First-principles data

RPBE predicts that B4Nb3 (No. 71) (remark: not checked against measurements) has a squared Drude plasma energy (along a) of 37.0 eV², a squared Drude plasma energy (along b) of 30.2 eV² and a squared Drude plasma energy (along c) of 27.7 eV².